| formula | symmetry | method | heat of formation [eV atom⁻¹] | experimental value |
|---|---|---|---|---|
| CaY2AlO | P4/mmm | DFT-r2SCAN | -1.46 | - |
| GaMn2Pt | No. 123 | DFT-r2SCAN | -0.54 | - |
| BaCa2OSb2Sr | No. 107 | r2SCAN+rVV10 | -1.92 | - |
| AuTe2Y6 | No. 189 | r2SCAN+rVV10 | -0.92 | - |
| SiO2 | P2/c | DFT-r2SCAN | -2.99 | SiO2 (phase not stated): formation enthalpy -910.9 kJ/mol (298.15 K, solid) |
| Ba2Hf2O7Sr | No. 139 | DFT-r2SCAN | -3.50 | - |
| GeNb2Pd8 | No. 71 | DFT-r2SCAN | -0.39 | - |
| Bi2ClHoO4 | No. 123 | DFT-r2SCAN | -2.26 | - |